First-principles data

carbon–bismuth neutral-atom pair in isolation, lowest electronic state found, relative to the separate atoms; scalar-relativistic Hartree-Fock (remark: not checked against measurements); interaction energy (0.5 Å apart): 834.7 eV; interaction energy (0.6 Å apart): 475.4 eV; interaction energy (0.7 Å apart): 281.5 eV